First-principles data

Compound; Symmetry; System; Functional; Remark; Result
Ta4Nb; I4/m; (001) surface, 11.5 Å film; r2SCAN+SOC; doubtful: it includes the strain energy of another functional's geometry; surface energy σ 2.70 J/m2
AlCoRh2; #156; -; GGA-PBEsol; -; net spin moment 0.22 μB/atom
ZnNi7; #225; nickel-site platinum (next to 12 Ni), 1 out of 28; DFT-LDA; -; "average DOS within approximately ±0.4 eV of the Fermi level 1.406 states/eV per atom; spin polarisation in the vicinity of the Fermi level -35.95 %; largest single-site spin moment (m_max) 0.447 μ_B"
MnGa2O4; C2/m; -; SevenNet-l3i5 (machine-learned potential); "not the ground state; without LO-TO splitting"; top zone-centre optical mode 607 cm-1
ZnPdNbTi; #99; neutral zinc vacancy, simulation box of 32 atoms; HSE06 hybrid DFT; -; average DOS within approximately ±0.4 eV of the Fermi level 0.569 states/eV per atom
AuK2Sb; #63; neutral antimony vacancy, simulation box of 32 atoms; HSE06 hybrid DFT; -; "calculated largest E_g near the Fermi energy 0.937 eV; calculated energy of the lowest unoccupied state relative to the highest occupied state 0.000 eV; total magnetization of the cell 1 μ_B; largest single-site spin moment (m_max) 0.037 μ_B"
GaIn3ScN5; #160; neutral nitrogen vacancy (next to 3 In and 1 Sc), simulation box of 30 atoms; HSE06 hybrid DFT; doubtful; total magnetization of the cell 1 μ_B
Ba2Pt3PdGe4; P-4m2; neutral Pt vacancy (4-fold site), 30-atom cell; DFT-LDA; -; average DOS within approximately ±0.4 eV of the Fermi level 0.549 states/eV per atom